With DFT-r2SCAN, we obtain for NiCoIr10Mg4B4 in P4/m (-2.4% biaxial strain parallel to (001)) a magnetic moment per atom of 0.2 μ_B/atom.